We ran binary-encounter-Bethe (BEB) theory on Hartree-Fock orbitals with an ωB97M-V threshold on gaseous Ni(vtms)(CO)2 (name: dicarbonyl(vinyltrimethylsilane)nickel) (remark: not checked against measurements; its ionization threshold is unsure; Hartree-Fock's electronic state may differ from DFT's) and found that its maximum total electron-impact ionization cross section is 23.6 Å² and its electron energy E_max at peak ionization cross section is 87 eV.
We ran binary-encounter-Bethe (BEB) theory on Hartree-Fock orbitals with an ωB97M-V threshold on gaseous PO(OH) (name: hydroxooxophosphorus) (remark: not checked against measurements) and found that its maximum total electron-impact ionization cross section is 5.69 Å² and its electron energy E_max at peak ionization cross section is 89 eV.